Computed values

With WC, we obtain for InBSb2 (P-4m2) a N(E) within ~0.2 eV of EF of 0.122 states/eV per atom. With DFT (LDA), we obtain for hexagonal C2 S1 V4 Zn1 (P-6m2) a computed E_gap of 0.00 eV. Calculations on orthorhombic As2 In5 Sb3 (Imm2) (-1.5% (001) biaxial strain) with HISS yield a computed minimum direct band gap of 0.481 eV, an E_strain of 3.589 meV atom⁻¹ and an average in-plane normal stress (+ tensile, − compressive) of -1.240 GPa. In the lab, unstrained InAs0.4Sb0.6 (alloy, F-43m) shows an optical gap of 0.1 eV (298 K, approximate composition of gap minimum; may be raised by Moss-Burstein shift, optical absorption). Calculations on monoclinic F8 Pb2 Ti1 (C2/m) with LDA (VWN) yield a computed E_gap of 3.04 eV.